First-principles data

InP [F-43m], APB on (110), after sliding sideways from the ideal structure, under 2% tensile biaxial strain in the plane, repeated every 29 Å by HSE06 on r2SCAN geometries (remark: not checked against measurements; a shift away from the gap comes only from the repetition) => computed bandgap narrowing 0.337 eV, valence-band offset relative to the perfect crystal (positive when the edge is higher) 0.361 eV, conduction band offset relative to the perfect crystal (positive upward) 0.025 eV
SiC [P6_3mc], (0001) SF with the Zhdanov sequence (5,2), 4H polytype, Zhdanov numbers counted towards the Si face, repeated every 48 Å by TASK on r2SCAN geometries (remark: not checked against measurements) => computed bandgap narrowing 0.623 eV, valence-band offset relative to the perfect crystal (positive when the edge is higher) 0.032 eV, conduction band offset relative to the perfect crystal (positive upward) -0.592 eV
ZnS [F-43m], 3-layer microtwin on (111), both faces together, repeated every 56 Å by r²SCAN (remark: not checked against measurements; a shift away from the gap comes only from the repetition) => computed bandgap narrowing -0.006 eV, valence-band offset relative to the perfect crystal (positive when the edge is higher) 0.003 eV, conduction band offset relative to the perfect crystal (positive upward) 0.009 eV
GaAs [P6_3mc], (10-10) inversion domain boundary with the Holt structure, repeated every 31 Å by r²SCAN (remark: not checked against measurements) => computed bandgap narrowing 0.253 eV, valence-band offset relative to the perfect crystal (positive when the edge is higher) 0.169 eV, conduction band offset relative to the perfect crystal (positive upward) -0.084 eV
CdS [P6_3mc], (0001) intrinsic stacking fault with ...ABABCACA... stacking, under 2% tensile biaxial strain in the plane, repeated every 46 Å by r²SCAN (remark: not checked against measurements) => computed bandgap narrowing 0.037 eV, valence-band offset relative to the perfect crystal (positive when the edge is higher) 0.012 eV, conduction band offset relative to the perfect crystal (positive upward) -0.025 eV
InAs [P6_3mc], prismatic SF lying in the (11-20) plane, with a shift of 1/2[1-101], repeated every 30 Å by TASK on r2SCAN geometries (remark: not checked against measurements; a shift away from the gap comes only from the repetition) => computed bandgap narrowing 0.038 eV, valence-band offset relative to the perfect crystal (positive when the edge is higher) 0.055 eV, conduction band offset relative to the perfect crystal (positive upward) 0.017 eV
BN [F-43m], APB on (110), after sliding sideways from the ideal structure, repeated every 30 Å by TASK on r2SCAN geometries (remark: not checked against measurements) => computed bandgap narrowing 1.516 eV, valence-band offset relative to the perfect crystal (positive when the edge is higher) 1.438 eV, conduction band offset relative to the perfect crystal (positive upward) -0.077 eV
GaP [F-43m], antiphase boundary on (110), after sliding sideways from the ideal structure, under 2% tensile biaxial strain in the plane, repeated every 28 Å by TASK on r2SCAN geometries (remark: not checked against measurements) => computed bandgap narrowing 0.596 eV, valence-band offset relative to the perfect crystal (positive when the edge is higher) 0.429 eV, conduction band offset relative to the perfect crystal (positive upward) -0.167 eV